Calculated properties

1. MgVIr₂ [P4/mmm], recoil-free γ-ray resonance absorption by iridium-193: DFT (r2SCAN) quadrupole splitting (QS) at the Ir site 2.99 mm/s, V_zz at the Ir nucleus 19.4 ×10²¹ V/m², Ir-site field-gradient asymmetry parameter 0.00
2. palladinite (PdO): HSE06 + SOC thermopower S (undoped, a direction, 600 K) 344 uV/K, thermopower S (undoped, a direction, 900 K) 249 uV/K, thermopower S (undoped, c direction, 600 K) -397 uV/K, thermopower S (undoped, c direction, 900 K) -316 uV/K
3. CrNi₅Sb [P4/mmm]: r2SCAN + SOC local orbital moment on Cr for spin quantisation along the c axis 0.014 μ_B, orbital magnetic moment of chromium with spins along [110] 0.012 μ_B
4. Pd₂PtAg₂Au₂ [C2/m]: DFT (r2SCAN) Pd-site field-gradient asymmetry parameter 0.32, V_zz at the Pt nucleus -4.70 ×10²¹ V/m², Pt-site field-gradient asymmetry parameter 0.69
5. Fe₃(AsO₄)₂(O₂)₄ [P1̄]: r2SCAN+U density of states effective mass for electrons 8.3 m0, CB effective density of states at room temperature 6e+20 cm^-3, E(next same-spin CB) − E(lowest CB) 0.13 eV, m_h 7.7 m0, hole density-of-states effective mass 8.3 m0, N_V (300 K) 6e+20 cm^-3
6. YCuSeS [P3m1], holes in the valence band: HSE06 + SOC S (600 K, doping 1e+18 cm⁻³) 606 uV/K, S (600 K, doping 1e+19 cm⁻³) 409 uV/K, S (600 K, doping 1e+20 cm⁻³) 222 uV/K, S (600 K, doping 1e+21 cm⁻³) 93 uV/K
7. Y₄PtBi [P2₁/m]: DFT (r2SCAN) Y 4d contribution to N(E_F) in states per eV per Y atom 0.51, Pt 5d contribution to N(E_F) in states per eV per Pt atom 0.074, Bi 6s contribution to N(E_F) in states per eV per Bi atom 0.011, Bi 6p contribution to N(E_F) in states per eV per Bi atom 0.081
8. ScIrAu₂ [P4/mmm]: DFT (r2SCAN) V_zz at the Ir nucleus -11.9 ×10²¹ V/m², Ir-site field-gradient asymmetry parameter 0.00
9. Fe₂MnSi [Fm3̄m]: r2SCAN + SOC MAE density 0.85 MJ/m³, E_MAE 0.077 meV per magnetic atom
10. La6CuGa [I4/mmm]: DFT (r2SCAN) V_zz at the Cu nucleus -0.28 ×10²¹ V/m², Cu-site field-gradient asymmetry parameter 0.75, magnitude of e²qQ/h at the Cu site 1.50 MHz, Cu NQR frequency ν_NQR (highest line) 0.818 MHz, V_zz at the Ga nucleus -1.13 ×10²¹ V/m², Ga-site field-gradient asymmetry parameter 0.74
11. Zn2TeSe [Cm]: r2SCAN+rVV10 phonon free energy at 200 K -3 meV atom⁻¹
12. RbRa2IrO6 [P21/c]: DFT (r2SCAN) calculated fundamental gap including spin–orbit effects 0.09 eV